DFT results

At the linear response in PBEsol level, FeB-type YNi in Pnma shows an electron-phonon coupling λ of 0.44.
At the linear response in PBEsol level, Th2Ge in I4/mcm shows an electron-phonon coupling λ of 0.31.